tetragonal AlGaLi2Te4 [I-4], neutral lithium-on-gallium antisite defect (LiGa), 32-atom cell / PBE / mean radial displacement of the defect's first coordination shell (positive outward) 0.088 angstrom / maximum host-atom displacement 0.124 angstrom
hexagonal Nb3Ta2N5 [P-6m2], neutral niobium-on-tantalum antisite defect (NbTa), 40-atom cell / r2SCAN / mean radial displacement of the defect's first coordination shell (positive outward) 0.013 angstrom / maximum host-atom displacement 0.014 angstrom
trigonal GaIn3P4 [P3m1], neutral phosphorus-site vacancy (VP) (site 3 of 8), 48-atom cell / r2SCAN / mean radial displacement of the defect's first coordination shell (positive outward) -0.003 angstrom / maximum host-atom displacement 0.496 angstrom
hexagonal NbTa2N3 [P-6], neutral niobium-site vacancy (VNb), 36-atom cell / PBE / mean radial displacement of the defect's first coordination shell (positive outward) 0.060 angstrom / maximum host-atom displacement 0.095 angstrom